Task: estimate the HSE06 ΔSCF on r2SCAN+rVV10 geometries result for a Si atom (in C2H6ClSi; bonded to 2 C and Cl, and to O of the surface) of reacted SiMe2Cl2 (split into C2H6ClSi (on O and Zr) and Cl (on Zr)) on bare monoclinic-phase ZrO2 (-111) substrate (areal coverage of 0.75 per square nanometer) (remark: not checked against measurements; other products may be lower).
Answer: core-level Si 2p3/2 binding-energy shift (relative to Si bonded to 2 C and 2 Cl in gaseous SiMe2Cl2) -1.04 eV

Q: What does r2SCAN molecular dynamics give for one impact of a neutral 50 eV Ar atom on bare Mo(110) (incident at 55° from the normal, on a line that passes 1.26 Å from Mo at the top and 1.00 Å from Mo at the top, slab at 0 K, depths below the host's highest atom, negative above it) (remark: one trajectory, not a mean)?
A: The potential energy gained by the system at time 0.8 fs is -0.03 eV, the potential energy gained by the system at time 5 fs is -0.02 eV, the potential energy gained by the system at time 9.2 fs is -0.01 eV, the potential energy gained by the system at time 13.4 fs is 0.09 eV, the potential energy gained by the system at time 17.6 fs is 0.41 eV and the potential energy gained by the system at time 21.8 fs is 1.03 eV.

Task: estimate the DD-r2SCAN result for S on N's site next to a vacancy of Al in wurtzite AlN in P63mc (net spin 1 μB at charge -1 and 0 μB at charge -2) (remark: such values missed their lab check).
Answer: vertical photoluminescence energy for electron capture at charge -1 2.73 eV, vertical excitation energy from the defect level to the CBM, initial charge state -2 4.43 eV, classical (Franck-Condon) emission energy for radiative hole capture at charge -2 2.22 eV and vertical absorption energy for exciting a valence band electron to the defect at charge -1 3.92 eV

Task: estimate the PBEsol result for a random distribution of Zr on the Al sublattice of CuAl2 in I4/mcm (concentration 4% on the aluminum sublattice, 2.9 per 100 sites overall) (remark: many defects may have changed form on relaxing).
Answer: calculated density 4.66 g/cc and (V − V_perfect)/V_perfect at equal number of lattice sites (uncertainty ≥ 0.5 pp) 1.0 %